DFT results

compound, symmetry, case, theory, remark, result
LuFe₂O₄, C2/m, +2% biaxial strain in the (001) plane, PBE, doubtful, total energy per atom referenced to zero strain 5.766 meV/atom
ThGa₂, I4₁/amd, +0.8% biaxial strain in the (001) plane, AM05, -, total energy per atom referenced to zero strain 1.551 meV/atom; average of the two in-plane principal stresses (tension taken as positive) 1.535 GPa
Ge₉Si, R3m, -3.6% biaxial strain in the (0001) plane, PBEsol, -, total energy per atom referenced to zero strain 33.84 meV/atom; average of the two in-plane principal stresses (tension taken as positive) -7.132 GPa
Li₂HgGeO₄, C222₁, +3% uniaxial strain along [010], PBEsol, -, "total energy per atom referenced to zero strain 2.732 meV/atom; σ (uniaxial, tension positive) 2.420 GPa"
Hf₃TiS₈, -, "nanosheet, -2% biaxial strain in its plane", MACE-MPA-0+D3(BJ) (machine-learned potential), -, total energy per atom referenced to zero strain 10.48 meV/atom; average in-plane stress (tensile positive) -2.403 N/m
Zn₅Se₃Te₂, Imm2, -1% uniaxial strain along [001], SevenNet-0 (machine-learned potential), -, "total energy per atom referenced to zero strain 0.231 meV/atom; σ (uniaxial, tension positive) -0.282 GPa"
VCoSi, Pnma, +1.12% shear strain between [001] and [010], PET-OMAD-S (machine-learned potential), -, total energy per atom referenced to zero strain 0.518 meV/atom; shear stress τ 1.253 GPa
Hf₄Co₇Ge₆, Im3̄m, "+1.5% biaxial strain in the (110) plane, other dimensions held", PET-OMat-S (machine-learned potential), -, total energy per atom referenced to zero strain 7.966 meV/atom; average of the two in-plane principal stresses (tension taken as positive) 5.771 GPa
InGaAl₂N₄, Cm, +4.5% uniaxial strain along [001], PBE+D4, -, "total energy per atom referenced to zero strain 18.94 meV/atom; σ (uniaxial, tension positive) 11.23 GPa"
Ti₂CN, R3̄m, +6.75% shear strain between [0001] and [11-20], PET-OMat-S (machine-learned potential), -, total energy per atom referenced to zero strain 25.90 meV/atom; shear stress τ 12.48 GPa
Fe2Mn, I4/mmm, -1.5% uniaxial strain along [110], LAK, doubtful, "total energy per atom referenced to zero strain -0.460 meV/atom; σ (uniaxial, tension positive) 0.866 GPa"
Mo₂STe₃, P3m1, "+2% biaxial strain in the (0001) plane, other dimensions held", rev-vdW-DF2, doubtful, total energy per atom referenced to zero strain 9.453 meV/atom
SrZrPt₂Bi₂, R3m, +0.75% biaxial strain in the (0001) plane, PET-MAD-S 1.6 (machine-learned potential), -, total energy per atom referenced to zero strain 1.241 meV/atom; average of the two in-plane principal stresses (tension taken as positive) 1.037 GPa
Ti₂CSn MAX phase, -, "+1.6% biaxial strain in the (0001) plane, other dimensions held", PET-MAD-S 1.6 (machine-learned potential), -, total energy per atom referenced to zero strain 6.777 meV/atom; average of the two in-plane principal stresses (tension taken as positive) 4.426 GPa
Ga₂SiTe, P3m1, "+2% biaxial strain in the (0001) plane, other dimensions held", PBE+D3(BJ), -, total energy per atom referenced to zero strain 8.566 meV/atom; average of the two in-plane principal stresses (tension taken as positive) 2.594 GPa
PdAuSn8, C222, "-2.25% biaxial strain in the (001) plane, other dimensions held", PET-MAD-S 1.6 (machine-learned potential), -, total energy per atom referenced to zero strain 10.26 meV/atom; average of the two in-plane principal stresses (tension taken as positive) -3.105 GPa
2H delafossite CuInO₂, -, -2% biaxial strain in the (0001) plane, PBEsol, -, total energy per atom referenced to zero strain 7.370 meV/atom; average of the two in-plane principal stresses (tension taken as positive) -4.002 GPa
PbO, -, "nanosheet, +1.5% biaxial strain in its plane", PET-OMat-S (machine-learned potential), -, total energy per atom referenced to zero strain 1.981 meV/atom; average in-plane stress (tensile positive) 0.581 N/m
InGaO₃, Cm, -1% uniaxial strain along [010], PBE, doubtful: it includes the strain energy of another functional's geometry, total energy per atom referenced to zero strain 3.955 meV/atom
Hf2Ti2NbN5, R3m, -0.5% biaxial strain in the (0001) plane, PET-OMat-S (machine-learned potential), -, total energy per atom referenced to zero strain 0.674 meV/atom; average of the two in-plane principal stresses (tension taken as positive) -2.047 GPa
Al₆Se₅S, -, "nanosheet, +1% biaxial strain in its plane", PBEsol, -, total energy per atom referenced to zero strain 1.442 meV/atom; average in-plane stress (tensile positive) 0.925 N/m
SnSi2O6, C2, -0.8% biaxial strain in the (001) plane, SevenNet-0+D3(BJ) (machine-learned potential), -, total energy per atom referenced to zero strain 0.354 meV/atom; average of the two in-plane principal stresses (tension taken as positive) -0.508 GPa
LiAgCl2, R-3m, +1.6% uniaxial strain along [1-100], optB88-vdW, -, "total energy per atom referenced to zero strain 0.438 meV/atom; σ (uniaxial, tension positive) 0.441 GPa"
Ag3Cu3Sn2, Pmm2, "+1.5% biaxial strain in the (100) plane, other dimensions held", PBE, doubtful, total energy per atom referenced to zero strain 4.051 meV/atom
SnSiGe₂, R3̄m, +0.75% biaxial strain in the (0001) plane, GFN1-xTB (tight binding), -, total energy per atom referenced to zero strain 0.854 meV/atom; average of the two in-plane principal stresses (tension taken as positive) 0.748 GPa
BaSrTi₂O₆, Fm3̄m, -1.5% biaxial strain in the (111) plane, rigid-ion Morse (force field), -, total energy per atom referenced to zero strain 6.888 meV/atom; average of the two in-plane principal stresses (tension taken as positive) -6.066 GPa
MgZnO2, P-6m2, -1.5% biaxial strain in the (10-10) plane, r2SCAN, -, total energy per atom referenced to zero strain 2.846 meV/atom; average of the two in-plane principal stresses (tension taken as positive) -2.705 GPa
CsAuSe, Cmcm, "+3.6% uniaxial strain along [100], other dimensions held", MACE-MPA-0 (machine-learned potential), doubtful: it relaxed to a cell whose proportions differ from the given one's by over 8%, "total energy per atom referenced to zero strain 3.639 meV/atom; σ (uniaxial, tension positive) 0.779 GPa"
AlGa₃P₄, P4̄3m, +1.5% biaxial strain in the (001) plane, PBEsol, -, total energy per atom referenced to zero strain 3.612 meV/atom; average of the two in-plane principal stresses (tension taken as positive) 1.974 GPa
antiperovskite Fe₃RhN, -, -1% biaxial strain in the (001) plane, MACE-MPA-0 (machine-learned potential), -, total energy per atom referenced to zero strain 1.827 meV/atom; average of the two in-plane principal stresses (tension taken as positive) -2.591 GPa
alpha-Si3N4, P31c, -0.75% biaxial strain in the (0001) plane, PET-OMAD-S (machine-learned potential), -, total energy per atom referenced to zero strain 1.646 meV/atom; average of the two in-plane principal stresses (tension taken as positive) -3.408 GPa
Mg2Cd3Zn3O8, P3m1, -1.2% biaxial strain in the (11-20) plane, PBEsol, -, total energy per atom referenced to zero strain 1.850 meV/atom; average of the two in-plane principal stresses (tension taken as positive) -1.684 GPa